Computed values

Compound  Symmetry  Case  Theory  Remark  Result
gas-phase dissociation SnCl4(NCMe) → SnCl4 + MeCN  -  NCMe: acetonitrile  PBE0-D3(BJ)//ωB97X-D3(BJ)  not checked against measurements  BDE at 0 K 0.29 eV
gas-phase dissociative ionization e⁻ + 2-C5F8 → CF3CF2CCCF2 + F⁺ + 2 e⁻  -  parent molecule: octafluoro-2-pentyne  r²SCAN-D4//ωB97X-D3(BJ)  -  thermochemical threshold Eth(0 K) 22.13 eV
elemental ruthenium (Ru)  Fm-3m  Zn substituting for Ru at the (111) coherent twin boundary  RPBE on r²SCAN geometries  not checked against measurements; the reference site may not be converged  segregation energy at the site closest to the fault plane (negative = bound) 0.140 eV; segregation energy at the lowest-energy site near the fault (negative = bound) -0.079 eV
CH3CH2CH2CH2* dissociation to CH3CH2CH2CH* + H* at the (111) surface of iridium  -  -  harmonic transition-state theory on RPBE//rev-vdW-DF2  -  log10 of the forward rate constant in s⁻¹ at 200 °C 10.3; log10 of the forward rate constant in s⁻¹ at 300 °C 10.8; log10 of the forward rate constant in s⁻¹ at 400 °C 11.1; log10 of the reverse reaction rate per site in s⁻¹ at unit coverages and 300 °C 8.6
copper (Cu)  Fm-3m  randomly distributed C interstitials, 2.9 per 100 lattice sites  r²SCAN on PBEsol geometries  -  g(EF), electronic density of states per atom at the Fermi level 0.30 states/(eV atom)
the gas-phase dissociative ionization e⁻ + SnCl3(NC4H8) → SnCl3⁺ + NC4H8 + 2 e⁻  -  ligand: pyrrolidino  ωB97M-V//ωB97X-D3(BJ)  not checked against measurements  thermochemical threshold Eth(0 K) 11.13 eV
amorphous In-Ga-Zn oxide (In:Ga:Zn = 3:1:2)  -  O atom (bonded to 1 In, 1 Ga and 2 Zn at 1.83 to 2.27 Å), defect-free, quenched sample 7  r2SCAN  such values missed their lab check; a learned potential made the glass  ¹⁷O quadrupolar coupling constant C_Q -2.63 MHz; asymmetry ηQ of the quadrupole coupling tensor 0.53
N on O's site in amorphous In-Ga oxide (In:Ga = 1:2)  -  at an O site originally bonded to Ga at 1.79 Å, Ga at 1.83 Å  HISS  a learned potential made the glass; not checked against measurements, and a related check on crystals missed; a single hole may be bound too weakly; one site in one model  donor ionization energy (+/0) 1.08 eV; (0/−) CTL below the CBM 1.31 eV; (+/0) CTL above the VBM 2.92 eV; acceptor ionization energy (0/−) 2.69 eV